Computed values

When TaNiF₆ (P4/mmm) (ordering with P4/mmm symmetry, 33% of pairs unlike) is calculated with PBEsol+U, the cell volume per atom is 16.4 A^3/atom. We ran DFT-r2SCAN on CoNi₆Si₇ (P4/mmm) and found that its cell volume per atom is 10.9 A^3/atom. When Ni₅AgCo₂ (P2) is calculated with DFT-r2SCAN, the magnetic moment per atom is 0.88 μB/atom. We ran HSE06+D3(BJ) on C₆H₈S₄ (P1) (under 4 GPa) and found that its computed minimum vertical band gap is 3.036 eV. When ordered In₀.₅Ga₀.₅B₂ (Immm) is calculated with MACE-MPA-0 (machine-learned potential) (remark: doubtful: it relaxed to a cell whose proportions differ from the given one's by over 8%; without LO-TO splitting), the highest phonon wavenumber at q = 0 (without LO–TO splitting) is 688 1/cm. When Al₃Ni (Pmmm) (under biaxial strain of -1.6% in the (001) plane) is calculated with DFT-PBEsol (remark: without LO-TO splitting), the highest phonon wavenumber at q = 0 (without LO–TO splitting) is 363 1/cm. We ran vdW-DF-C09 on Ni₃SnS₄ (P4̄3m) (remark: without LO-TO splitting) and found that its highest phonon wavenumber at q = 0 (without LO–TO splitting) is 329 1/cm. When CrGaB2O6 (R-3) is calculated with rSCAN, the magnetic moment per atom is 0.30 μB/atom.